Simulation summary

PdPtTeO6 (space group P-31c) by r2SCAN -> formation energy -0.7 eV/atom
ErMgPd (space group P-62m) by r2SCAN -> mean Bader charge (Er) 1.46 e, mean Bader charge (Mg) 1.37 e, mean Bader charge (Pd) -2.83 e
Hf3SbS8 (space group R-3m, No. 166) by r2SCAN+rVV10 -> reflectance (450 nm) 33 %, reflectance (550 nm) 31 %, reflectance (633 nm) 29 %, reflectance (650 nm) 29 %
trichlorobiphenyl (space group P-1, No. 2) by r2SCAN+rVV10 -> mean Bader basin volume (C) 10.2 Å³, mean Bader basin volume (H) 6.4 Å³, mean Bader basin volume (Cl) 28.7 Å³